First-principles data

compound	symmetry	theory	result
BaLaI4	C2/c, #15	r²SCAN+rVV10	Ba 5d projected DOS at the Fermi level (states/eV per Ba atom) 0.005; La 5d projected DOS at the Fermi level (states/eV per La atom) 0.049; La 4f projected DOS at the Fermi level (states/eV per La atom) 0.030; I 5p projected DOS at the Fermi level (states/eV per I atom) 0.001
La4PtGa	P21/m	r²SCAN	La 5d projected DOS at the Fermi level (states/eV per La atom) 0.95; La 4f projected DOS at the Fermi level (states/eV per La atom) 0.10; Pt 5d projected DOS at the Fermi level (states/eV per Pt atom) 0.17; Ga 4s projected DOS at the Fermi level (states/eV per Ga atom) 0.035; Ga 4p projected DOS at the Fermi level (states/eV per Ga atom) 0.65
ZrAuAl	P6_3mc, #186	r²SCAN	Zr 4d projected DOS at the Fermi level (states/eV per Zr atom) 0.56; Au 5d projected DOS at the Fermi level (states/eV per Au atom) 0.082; Al 3p projected DOS at the Fermi level (states/eV per Al atom) 0.11
Hf6Zr2N	Fm-3m	r²SCAN	Hf 5d projected DOS at the Fermi level (states/eV per Hf atom) 0.80; Zr 4d projected DOS at the Fermi level (states/eV per Zr atom) 1.11; N 2p projected DOS at the Fermi level (states/eV per N atom) 0.046